DFT results

At the DFT-PBEsol level, SiCO2Cl [C2/m] shows a wavenumber of the lowest-lying optical phonon at the Brillouin zone centre (negative if imaginary) of 24.79 cm⁻¹, a direction-averaged optical dielectric constant of 2.959 and a long-wavelength index of refraction (isotropic average) of 1.720.

At the DFT-PBEsol level, the Nb-Fe-Pt-Sn compound Nb<sub>2</sub>FePtSn<sub>2</sub> [I-42d] shows a wavenumber of the lowest-lying optical phonon at the Brillouin zone centre (negative if imaginary) of 96.46 cm⁻¹.

According to SevenNet-0 (machine-learned potential), the zirconium tantalum carbide ZrTa<sub>2</sub>C<sub>3</sub> [Immm] has a wavenumber of the lowest-lying optical phonon at the Brillouin zone centre (negative if imaginary) of 79.87 cm⁻¹.

According to DFT (LDA), ordered ZnS<sub>0.25</sub>Te<sub>0.75</sub> [Amm2] has a wavenumber of the lowest-lying optical phonon at the Brillouin zone centre (negative if imaginary) of 41.88 cm⁻¹.

At the PET-OMAD-S+D3(BJ) (machine-learned potential) level, Al<sub>4</sub>NPAs<sub>2</sub> [I-4] shows a wavenumber of the lowest-lying optical phonon at the Brillouin zone centre (negative if imaginary) of 98.13 cm⁻¹, a lattice thermal conductivity (κ<sub>xx</sub> + κ<sub>yy</sub> + κ<sub>zz</sub>)/3 at 300 K of 25.41 W/(m K), a phonon thermal conductivity κ<sub>ph</sub> in the plane normal to c at 300 K of 26.67 W/(m K), a lattice thermal conductivity parallel to c (300 K) of 22.89 W/(m K) and a κ<sub>l</sub>,avg (300 K, no isotope scattering) of 25.41 W/(m K).

According to DFT-PBEsol, Mg2Pt6B [Fm-3m] has a wavenumber of the lowest-lying optical phonon at the Brillouin zone centre (negative if imaginary) of 54.84 cm⁻¹, a λ<sub>ep</sub> of 0.220 and an electron MFP at 300 K of 8.398 nm.

At the EAM (force field) level, the Co-Pt-Ni compound CoPt<sub>2</sub>Ni [P2/m] (-1.2% biaxial strain in the (001) plane) shows a wavenumber of the lowest-lying optical phonon at the Brillouin zone centre (negative if imaginary) of 68.15 cm⁻¹.

According to MACE-MPA-0 (machine-learned potential), the vanadium rhodium antimonide VRhSb [F-43m] (at 7.5 GPa) has a wavenumber of the lowest-lying optical phonon at the Brillouin zone centre (negative if imaginary) of 165.0 cm⁻¹.

According to DFT (r2SCAN), wurtzite MgTe [P63mc] has a wavenumber of the lowest-lying optical phonon at the Brillouin zone centre (negative if imaginary) of 41.86 cm⁻¹, a lattice thermal conductivity (κ<sub>xx</sub> + κ<sub>yy</sub> + κ<sub>zz</sub>)/3 at 300 K of 16.17 W/(m K), a phonon thermal conductivity κ<sub>ph</sub> in the plane normal to c at 300 K of 15.12 W/(m K) and a κ<sub>l</sub>,avg (300 K, no isotope scattering) of 17.10 W/(m K).

At the DFT (r2SCAN) level, HfSn<sub>3</sub>S<sub>7</sub>Se [R3m] shows a wavenumber of the lowest-lying optical phonon at the Brillouin zone centre (negative if imaginary) of 41.50 cm⁻¹, a lattice thermal conductivity (κ<sub>xx</sub> + κ<sub>yy</sub> + κ<sub>zz</sub>)/3 at 300 K of 3.389 W/(m K), a phonon thermal conductivity κ<sub>ph</sub> in the plane normal to c at 300 K of 2.979 W/(m K), a lattice thermal conductivity parallel to c (300 K) of 4.208 W/(m K) and a κ<sub>l</sub>,avg (300 K, no isotope scattering) of 3.416 W/(m K).

According to GAM, In<sub>2</sub>AsBi [I-42d] has a wavenumber of the lowest-lying optical phonon at the Brillouin zone centre (negative if imaginary) of 34.86 cm⁻¹.

At the DFT-PBEsol level, the indium bismuth oxide InBiO<sub>4</sub> [P2/c] shows a wavenumber of the lowest-lying optical phonon at the Brillouin zone centre (negative if imaginary) of 99.16 cm⁻¹.

At the DFT (r2SCAN) level, the Mo-Pt compound MoPt<sub>4</sub> [I4/m] (+0.5% biaxial strain in the (001) plane) shows a wavenumber of the lowest-lying optical phonon at the Brillouin zone centre (negative if imaginary) of 110.8 cm⁻¹.

At the hybrid DFT (HSE06) level, the titanium molybdenum aluminum nitride Ti<sub>2</sub>MoAlN<sub>2</sub> [Imm2] shows a wavenumber of the lowest-lying optical phonon at the Brillouin zone centre (negative if imaginary) of 147.4 cm⁻¹.

According to r2SCAN+rVV10, NbSTe [P3m1] (on the lattice of VSTe) has a wavenumber of the lowest-lying optical phonon at the Brillouin zone centre (negative if imaginary) of 24.00 cm⁻¹.

At the hybrid DFT (HSE06) level, the Zr-Ru compound Zr<sub>5</sub>Ru<sub>3</sub> [P4/mmm] (-1.5% uniaxial strain along [110]) shows a wavenumber of the lowest-lying optical phonon at the Brillouin zone centre (negative if imaginary) of 63.73 cm⁻¹.